Task: estimate the DFT-r2SCAN result for Ir substituting for Co in Hf2CoGe2 in Cmmm (1 in 6).
Answer: DOS within ~0.4 eV of EF 0.419 states/eV per atom

Task: estimate the TM result for a cobalt dopant on a platinum site (site 1 of 2) in Ti6Pt7Al16 in Fm-3m, No. 225 (substitution level 1/7).
Answer: substitution energy E_sub 0.87 eV

Task: estimate the DFT (LDA) result for YScAsSe in R3m, No. 160.
Answer: DOS within ~0.4 eV of EF 0.469 states/eV per atom

Q: What does DFT-r2SCAN give for the (0001) surface plane of ilmenite ZnSnO3 (18.7 Å thick)?
A: The nearest-neighbor distance averaged over all atoms is 2.006 Å, the extent of the slab's atomic coordinates along the surface normal is 16.78 Å and the minimum distance between any two atoms is 1.889 Å.

Q: What does M06-2X give for CaBi2TiO6 in R3, No. 146?
A: The calculated largest gap near EF is 7.132 eV and the calculated ε(lowest unoccupied) − ε(highest occupied) is 7.132 eV.

Task: estimate the HLE17 result for a hydrogen dopant on an oxygen site in Zr3O in R-3c, No. 167 (substitution level 1/8).
Answer: DOS within ~0.4 eV of EF 0.744 states/eV per atom

Q: What does DFT-r2SCAN give for the (11-20) surface plane of Ba2N in R-3m, No. 166 (3.9 Å thick) (remark: doubtful: it includes the strain energy of another functional's geometry)?
A: The surface energy σ is 0.21 J m-2.

Task: estimate the PBEsol+DMFT result for MgV4O10 in Amm2.
Answer: largest lasting magnetic moment of any d shell in the paramagnetic regime 1.019 μ_B and largest unscreened (instantaneous) d-shell local moment 1.623 μ_B

Q: What does DFT-r2SCAN give for a cadmium dopant on an aluminum site (5-fold site) in andalusite (Al2SiO5) (substitution level 1/8) (remark: doubtful: two programs disagree under PBEsol)?
A: The substitution energy E_sub is 8.16 eV.

Task: estimate the DFT-PBEsol result for Ba3Pd7In2 in C2/m (remark: doubtful: it relaxed to a cell whose proportions differ from the given one's by over 8%).
Answer: calculated VBM–CBM gap 0.00 eV

Task: estimate the DFT-HSE06 result for the (110) surface plane of MgPt2Al in P4/mmm, No. 123 (10.2 Å thick).
Answer: work function φ 4.50 eV

Task: estimate the DD-RSH-CAM result for a neutral interstitial helium atom in K2Pd3Se4 in Fddd, No. 70 (36-atom simulation cell).
Answer: calculated largest gap near EF 2.176 eV and calculated ε(lowest unoccupied) − ε(highest occupied) 2.176 eV